Calculated properties

[PET-MAD-S 1.6 (machine-learned potential)] AuHgPbAs₂ (gold mercury lead arsenide) (Cm, monoclinic): min. optical phonon freq. at Γ (imag. as negative) = 13.03 cm⁻¹
[PET-OMat-S (machine-learned potential)] cubic InN, (001)-plane biaxial strain: -3%: min. optical phonon freq. at Γ (imag. as negative) = 441.2 cm⁻¹
[GGA-PBEsol] SiC₇ (P4̄3m, cubic), (001)-plane biaxial strain: +2.4%: min. optical phonon freq. at Γ (imag. as negative) = 513.8 cm⁻¹
[Stillinger-Weber (force field)] MoW₂S₆ (molybdenum tungsten sulfide), 2D sheet: min. optical phonon freq. at Γ (imag. as negative) = 171.7 cm⁻¹
[GGA-PBEsol] InAlN₂ (indium aluminum nitride) (P3m1, trigonal): min. optical phonon freq. at Γ (imag. as negative) = 142.8 cm⁻¹
[GFN1-xTB (tight binding)] InGa₃AlP₅ (indium gallium aluminum phosphide) (R3m, rhombohedral): min. optical phonon freq. at Γ (imag. as negative) = 41.49 cm⁻¹
[LDA] 1T-HfSe₂: min. optical phonon freq. at Γ (imag. as negative) = 97.66 cm⁻¹
[SevenNet-l3i5 (machine-learned potential)] HgMgSeTe (Pmm2, orthorhombic): min. optical phonon freq. at Γ (imag. as negative) = 31.15 cm⁻¹
[PET-OMat-S (machine-learned potential)] TiHfCN (P3m1, trigonal): min. optical phonon freq. at Γ (imag. as negative) = 129.5 cm⁻¹
[GGA-PBEsol] alpha-LiFeO2-type LiInO₂, (001)-plane biaxial strain: +1.2%: min. optical phonon freq. at Γ (imag. as negative) = 138.8 cm⁻¹, mean electronic dielectric constant ε∞ = 4.474, zero-frequency electronic refractive index (directional average) = 2.115, signed birefringence (nε − nω) = -0.024
[SevenNet-l3i5 (machine-learned potential)] Li₂BiNbO₆ (lithium bismuth niobium oxide) (P4/m, tetragonal): min. optical phonon freq. at Γ (imag. as negative) = -241.5 cm⁻¹
[non-SCC DFTB+LJ (tight binding)] MoS₂ (molybdenum sulfide), 2D sheet, biaxially strained in plane by +1.5%: min. optical phonon freq. at Γ (imag. as negative) = 480.6 cm⁻¹
[SevenNet-l3i5 (machine-learned potential)] Ta₂VCN₂ (P3m1, trigonal): min. optical phonon freq. at Γ (imag. as negative) = 90.43 cm⁻¹
[PET-MAD-S 1.6+D3(BJ) (machine-learned potential)] Cd₃Hg₂S₃Se₂ (R3m, rhombohedral), (0001)-plane biaxial strain: -0.5%: min. optical phonon freq. at Γ (imag. as negative) = 16.92 cm⁻¹
[GGA-PBEsol] MgGeO₃ ilmenite: min. optical phonon freq. at Γ (imag. as negative) = 197.2 cm⁻¹, mean electronic dielectric constant ε∞ = 3.612, zero-frequency electronic refractive index (directional average) = 1.901, signed birefringence (nε − nω) = -0.091; vs experiment: MgGeO3 (phase not stated): refractive index = 1.755 (at 589 nm, middle principal value)
[GGA-PBE] WN2 (P63/mmc), -1.2% uniaxial strain along [0001]: min. optical phonon freq. at Γ (imag. as negative) = 120.2 cm⁻¹, mean electronic dielectric constant ε∞ = 14.12, zero-frequency electronic refractive index (directional average) = 3.758
[GGA-PBEsol] SnPbSSe (P3m1, trigonal): min. optical phonon freq. at Γ (imag. as negative) = 39.72 cm⁻¹
[PET-OMat-S (machine-learned potential)] NaGe₅ (sodium germanide) (P4̄2₁m, tetragonal): min. optical phonon freq. at Γ (imag. as negative) = 31.81 cm⁻¹
[PET-OMat-S (machine-learned potential)] TaSi₅C₅Sn (P3, trigonal): min. optical phonon freq. at Γ (imag. as negative) = 138.9 cm⁻¹
[MACE-MPA-0 (machine-learned potential)] NbGa3 (I4/mmm), at 5 GPa: min. optical phonon freq. at Γ (imag. as negative) = 98.36 cm⁻¹
[MACE-MPA-0 (machine-learned potential)] LaYSe₃ (lanthanum yttrium selenide) (P3m1, trigonal): min. optical phonon freq. at Γ (imag. as negative) = 57.38 cm⁻¹
[PET-OMAD-S (machine-learned potential)] HfNb₇N₈ (hafnium niobium nitride) (Pmmm, orthorhombic): min. optical phonon freq. at Γ (imag. as negative) = -270.0 cm⁻¹
[PET-OMat-S (machine-learned potential)] GaInAsN (Pmm2, orthorhombic): min. optical phonon freq. at Γ (imag. as negative) = 90.40 cm⁻¹
[r²SCAN] In₃AlSbAs₃ (P3m1, trigonal): min. optical phonon freq. at Γ (imag. as negative) = 33.56 cm⁻¹